DFT results

Si(111), with one F on each top Si atom, etch step (*Si)3Si• + CH3F(g) → (*Si)3SiF + CH3(g) (the dangling bond taking F from CH3F), 1.15 nm² cell | RPBE//r2SCAN+rVV10 (remark: not checked against measurements) | pre-reaction adsorption energy, negative for a bound state: 0.08 eV | ΔE_rxn (separated reactants → separated products): -0.65 eV | ΔE from separated reactants to adsorbed products, prior to desorption: -0.59 eV | product desorption energy: -0.07 eV